Computed values

1. alpha-Al2O3 [R-3c], S on O's site, charge +1, spin 1/2, about C2 symmetry, nucleus: Al with 6 O at 1.84 to 2.06 Å, 4.74 Å from the atom with the most spin, mean of 2 alike: HSE06 (remark: this charge is never the stable one; the isotropic part lacks core polarization) aluminum-27 A-tensor principal value closest to zero 1.02 MHz, aluminum-27 A-tensor principal value ranked second by magnitude 1.04 MHz, largest-magnitude principal value of the ²⁷Al hyperfine tensor 4.20 MHz
2. AlN, Ca_Al-Hf_Al, charge -1, spin 1/2, about C1 symmetry, nucleus: Al with 4 N at 1.84 to 1.93 Å, 3.07 Å from the atom with the most spin: HSE06 (remark: the isotropic part lacks core polarization) aluminum-27 A-tensor principal value closest to zero 8.32 MHz, aluminum-27 A-tensor principal value ranked second by magnitude -11.0 MHz, largest-magnitude principal value of the ²⁷Al hyperfine tensor -11.1 MHz
3. HfZrO4 [#7], Al_Zr-H_i, polar orthorhombic phase, Hf and Zr in alternate (001) planes, charge -1, spin 1/2, about C1 symmetry, nucleus: Al with 6 O at 1.88 to 2.04 Å, part of the defect, 3.91 Å from the atom with the most spin: HSE06 (remark: this charge is never the stable one; the isotropic part lacks core polarization) aluminum-27 A-tensor principal value closest to zero 0.64 MHz, aluminum-27 A-tensor principal value ranked second by magnitude 0.95 MHz, largest-magnitude principal value of the ²⁷Al hyperfine tensor 1.73 MHz